Calculated properties

Crystal; Space group; System; Method; Seebeck coefficient S at T = 600 K and doping concentration 1e+18 cm⁻³ [uV/K]; Seebeck coefficient S at T = 600 K and doping concentration 1e+19 cm⁻³ [uV/K]; Seebeck coefficient S at T = 600 K and doping concentration 1e+20 cm⁻³ [uV/K]; Seebeck coefficient S at T = 600 K and doping concentration 1e+21 cm⁻³ [uV/K]
Ag2CuPS4; I-4; holes; r²SCAN + spin-orbit coupling; 780; 581; 385; 199